DFT results

With DFT (PBEsol), we obtain for the (110) CCdN2 surface (space group I-42d, #122) (3.4 Å film) an E_vac − E_CBM of 2.94 eV.
Calculations on the (001) surface of SrP2 (space group P21/c) (5.9 Å film) with sX-LDA yield an E_vac − E_CBM of 3.30 eV.
Calculations on selenium on the tellurium site in a sheet of GeTe (25% Se) with DFT (r2SCAN) (remark: doubtful) yield an E_vac − E_CBM of 3.54 eV.
Calculations on the (010) N2Te3Y4 surface (space group C2/m, #12) (6.1 Å film) with DFT (r2SCAN) yield an E_vac − E_CBM of 3.22 eV.
With hybrid DFT (HSE06), we obtain for the (11-20) surface of CaZnSbH (space group R-3m) (8.6 Å film) an E_vac − E_CBM of 2.82 eV.
Calculations on the (100) MgS3Zn2 surface (space group I-4m2, #119) (5.8 Å film) with DFT (PBEsol) yield an E_vac − E_CBM of 3.48 eV.
With HISS+SOC, we obtain for the (100) surface of BaAgBi (space group P4/nmm) (12.4 Å film) an E_vac − E_CBM of 2.93 eV.
With DFT (PBEsol), we obtain for the (110) surface of Hg2SSe (space group I-42d) (6.4 Å film) an E_vac − E_CBM of 4.62 eV.
With MS-PBEl, we obtain for a thin film exposing the (10-10) face of As2LaLi3 (about 11 Å thick, with Ag for the outermost Li) an E_vac − E_CBM of 4.37 eV.
With r²SCAN+rVV10, we obtain for the (100) surface of PbSe2 (space group I4/mcm) (12.8 Å film) an E_vac − E_CBM of 4.68 eV.
Calculations on the (100) AuI6Tl surface (space group C2/m, #12) (21.6 Å film) with DFT (PBEsol) yield an E_vac − E_CBM of 5.32 eV.
With DFT (r2SCAN), we obtain for the (100) ordered K0.2Na0.8I surface (space group I4/mmm, #139) (9.3 Å film) an E_vac − E_CBM of 1.81 eV.